DFT results

At the r²SCAN level, LuPdGa$_{2}$ intermetallic (Cmcm) shows a calculated band gap of 0.00 eV.

According to r²SCAN, Sr$_{8}$TlIn$_{2}$ intermetallic (C2/m) has a plasma frequency of 1.39 eV, a rms Fermi velocity of 3.26 ×10⁵ m/s, a resistivity times mean free path of 89.7 ×10⁻¹⁶ Ω m², a lowest plasma frequency of 0.99 eV, a highest plasma frequency of 1.68 eV and a resistivity times mean free path along best axis of 62.1 ×10⁻¹⁶ Ω m².

At the r²SCAN level, BiRh$_{2}$Se$_{2}$ (bismuth rhodium selenide) (P2$_{1}$/m) shows a mean Bader basin volume (Bi) of 23.9 Å³, a mean Bader basin volume (Rh) of 16.7 Å³ and a mean Bader basin volume (Se) of 24.2 Å³.

According to r²SCAN, Sc$_{4}$PdZn$_{2}$Ga intermetallic (R$\bar{3}$m) has a calculated band gap of 0.00 eV.

At the r²SCAN level, chromium diphosphide (C2/m) shows a unscreened plasma energy of free electrons of 2.19 eV, a least unscreened plasma energy over polarisations of 1.50 eV, a sunlight absorbed by an opaque piece of 53 %, a daylight through a 10 nm film of 24 %, a width of hyperbolic range of 0.01 eV and a mean interband ε2 from 800 to 2500 nm of 11.

According to HSE, AgInGe$_{2}$O$_{6}$ (C2/c) has a calculated band gap of 1.79 eV.

According to r²SCAN+rVV10, CsTlRuO$_{4}$ (cesium thallium ruthenium oxide) (I$\bar{4}$) has a sizes of spin moments (with spin-orbit coupling, Ru) of 0.79 μB and a sizes of spin moments (with spin-orbit coupling, O) of 0.16 μB.

According to r²SCAN, TaVMo$_{2}$ intermetallic (Pmma) has a unscreened plasma energy of free electrons of 7.17 eV, a least unscreened plasma energy over polarisations of 6.41 eV, a lowest plasmon of 11.47 eV, a plasmonic quality −ε1/ε2 at 633 nm of 0.03, a sunlight absorbed by an opaque piece of 33 % and a daylight through a 10 nm film of 18 %.

At the r²SCAN+rVV10 level, Ca8As5P (I-4) shows a permittivity at 633 nm (ε1) of 5.0 and a permittivity at 633 nm (ε2) of 0.34.

According to r²SCAN+rVV10, La$_{8}$As$_{4}$PS$_{3}$ (R$\bar{3}$m) has a bulk modulus of 78 GPa.

According to r²SCAN+rVV10, Y8P3Te3Se (R-3m) has an electrons per atom (filled shells, Y 4d) of 2.1, an electrons per atom (filled shells, P 3p) of 3.9, a band centre from the Fermi level (filled shells, P 3p) of -3.43 eV, an electrons per atom (filled shells, Te 5s) of 1.6, a band centre from the Fermi level (filled shells, Te 5s) of -12.49 eV and an electrons per atom (filled shells, Te 5p) of 4.6.

At the r²SCAN level, Pd$_{2}$CuAu intermetallic (R3m) shows a states at Fermi level with spin-orbit coupling of 0.53 per eV per atom.